DFT results

Mg1 O3 Zn2 (#36), -3% biaxial strain in the (001) plane / PET-MAD-S 1.6 (machine-learned potential) / energy relative to the unstrained cell 15.11 meV/atom / mean in-plane stress, positive in tension -7.037 GPa